Simulation summary

Formula  Symmetry  System  Functional  c-axis κ$_{lat}$ at room temperature from first-principles Boltzmann transport (r²SCAN) [W m⁻¹ K⁻¹]
Li2Zn2InGaP4  Pmm2  temperature: 300  r²SCAN  8.40
Mg2ZnF6  P42/mnm  temperature: 300  r²SCAN  10.61